scalar-relativistic r²SCAN gives the isolated neutral Xe–Xe diatomic system (lowest electronic state found, spin-unrestricted) a ⟨S²⟩ at 1.4 Å of 2.00, a ⟨S²⟩ at 1.5 Å of 2.00, a ⟨S²⟩ at 1.6 Å of 2.00, a ⟨S²⟩ at 1.8 Å of 2.00, a ⟨S²⟩ at 2 Å of 0.00 and a ⟨S²⟩ at 2.2 Å of 0.00.
scalar-relativistic r²SCAN gives the isolated neutral Br–Zr diatomic system (lowest electronic state found, spin-unrestricted) a ⟨S²⟩ at 1.3 Å of 3.76, a ⟨S²⟩ at 1.4 Å of 3.76, a ⟨S²⟩ at 1.5 Å of 1.32, a ⟨S²⟩ at 1.6 Å of 1.26, a ⟨S²⟩ at 1.8 Å of 1.27 and a ⟨S²⟩ at 2 Å of 1.35.